formula & space group & system & theory & remark & γ$_{surf}$ [J m⁻²] \\
\hline
Ag$_{2}$LaSi$_{2}$(100) slab & #139 & 4.3 Å thick film & LDA & - & 1.50 \\
PtNaCsAs$_{2}$(100) slab & #63 & 13.6 Å thick film & r2SCAN+D3(BJ) & doubtful: it includes the strain energy of another functional's geometry & 0.48 \\